r²SCAN shifted to the HSE06 gap run on LiBC (lithium borocarbide) [No. 194] finished: no(589 nm) = 5.47, n (E ∥ c, λ = 589 nm) = 3.94
r²SCAN+rVV10 shifted to the HSE06 gap run on BaTaSbS6 [P312] finished: no(589 nm) = 3.30, n (E ∥ c, λ = 589 nm) = 2.93
r²SCAN+rVV10 shifted to the HSE06 gap run on Zr2TeSe3 [C2/m] finished: n (E ∥ c, λ = 589 nm) = 3.72, refractive index nb at 589 nm = 3.42, refractive index at 589 nm normal to the bc plane = 3.09
r²SCAN+rVV10 shifted to the HSE06 gap run on BaTe2F10 [No. 15] finished: n(589 nm) at 8° from the a axis = 1.61, refractive index nb at 589 nm = 1.67, refractive index (589 nm, nearly ⊥ ab plane) = 1.70
r²SCAN shifted to the HSE06 gap run on CdAlRhS4 [No. 91] finished: no(589 nm) = 2.94, n (E ∥ c, λ = 589 nm) = 3.00
r²SCAN+U shifted to the HSE06 gap run on LiMn2F7 [No. 15] finished: refractive index nb at 589 nm = 1.62, n(589 nm) at 19° from the a axis = 1.63, principal index of refraction at λ = 589 nm with vibration direction 20° from c = 1.76
r²SCAN+rVV10 shifted to the HSE06 gap run on Cd(BrO3)2·2H2O [P212121] finished: index of refraction along a at a wavelength of 589 nm = 1.78, refractive index nb at 589 nm = 1.89, n (E ∥ c, λ = 589 nm) = 1.83
r²SCAN+rVV10 shifted to the HSE06 gap run on Cs2PdTeS [Imm2] finished: index of refraction along a at a wavelength of 589 nm = 3.36, refractive index nb at 589 nm = 2.20, n (E ∥ c, λ = 589 nm) = 2.64
r²SCAN+U shifted to the HSE06 gap run on V4O7F5 [No. 1] finished: n(589 nm) at 24° from the a axis = 2.03, refractive index at 589 nm in a direction 28° from the b axis = 2.11, principal index of refraction at λ = 589 nm with vibration direction 13° from c = 2.37
r²SCAN+U shifted to the HSE06 gap run on PbNi2GeO6 [No. 146] finished: no(589 nm) = 2.52, n (E ∥ c, λ = 589 nm) = 2.49
r²SCAN+rVV10 shifted to the HSE06 gap run on MgHg2Cl6 [P-1] finished: refractive index at 589 nm in a direction 29° from the b axis = 1.88, principal index of refraction at λ = 589 nm with vibration direction 41° from c = 1.90, n(589 nm) at 48° from the a axis = 2.08
r²SCAN shifted to the HSE06 gap run on TiSi2O6 [No. 61] finished: index of refraction along a at a wavelength of 589 nm = 1.65, refractive index nb at 589 nm = 1.71, n (E ∥ c, λ = 589 nm) = 1.67
r²SCAN+rVV10 shifted to the HSE06 gap run on PbMgGe2Cl8 [No. 2] finished: n(589 nm) at 39° from the a axis = 2.00, refractive index at 589 nm in a direction 34° from the b axis = 2.05, principal index of refraction at λ = 589 nm with vibration direction 20° from c = 2.08
r²SCAN+U shifted to the HSE06 gap run on MnUF6·3H2O [No. 15] finished: refractive index nb at 589 nm = 1.54, principal index of refraction at λ = 589 nm with vibration direction 23° from c = 1.54, n(589 nm) at 26° from the a axis = 1.58
r²SCAN shifted to the HSE06 gap run on ScGaS3 [No. 62] finished: index of refraction along a at a wavelength of 589 nm = 2.46, refractive index nb at 589 nm = 2.55, n (E ∥ c, λ = 589 nm) = 2.44
r²SCAN shifted to the HSE06 gap run on SmY3V4O16 [No. 21] finished: index of refraction along a at a wavelength of 589 nm = 2.19, refractive index nb at 589 nm = 2.01, n (E ∥ c, λ = 589 nm) = 2.01